Simulation summary

compound  space group  system  functional  remark  electron effective mass m* [mₑ]  lab value
monoclinic Ba2BiTaO6  -  under biaxial strain of -1.5% in the (010) plane  PBEsol  doubtful  0.47  -
yttrium scandium indium nitride (YSc2In2N5)  R3m, No. 160  under uniaxial strain of +2.25% in the [0001] direction  PBEsol  -  0.52  -
C22H24S4  P-1, No. 2  -  LDA  doubtful  7.02  -
CdGeCl6  R-3  on the lattice of CdSnCl6  r2SCAN  -  0.53  -
C4H10Se  P21  -  mTASK  -  1.88  -
sodium aluminum selenide (NaAlSe2)  P-3m1, No. 164  -  LDA  -  0.38  -
hexagonal diamond silicon  P63/mmc, No. 194  shear strain of +2.25% between the [11-20] and [0001] directions  LDA  doubtful: the gap is so narrow that the bands may be inverted  0.27  unstrained Si (phase not stated): electron mass 0.19 m_e (light electrons (smaller of two masses))
C4H7I2NS2  Cc, No. 9  under 10 GPa pressure  mBJ  -  3.68  -
C2H6Hg  P21/c, No. 14  under 0.5 GPa pressure  MS0  doubtful  1.46  -
magnesium tin oxide (MgSn5O6)  P4mm, No. 99  -  rev-vdW-DF2  -  0.40  -
barium chromium oxide (BaCr2O4)  Imma, No. 74  -  r2SCAN  not the ground state; doubtful  2.98  -
barium strontium magnesium oxide (BaSr2Mg3O6)  C2, No. 5  shear strain of +1.5% between the [100] and [010] directions  r2SCAN+D3(BJ)-ATM+SOC  -  0.43  -
RbCrS2O8  P-3  +2.4% shear strain between [0001] and [1-100]  HSE06  doubtful  7.32  -
beta-KrF2  P42/mnm  at 2 GPa  rVV10  doubtful  0.86  -
rock-salt barium oxide  Fm-3m, No. 225  -  AM05  -  0.48  BaO (phase not stated): electron mass 0.59 m_e (600 K, Hall mobility)
Ba3Ga3Si2SbO14  P321, No. 150  -  HSE06  -  0.44  -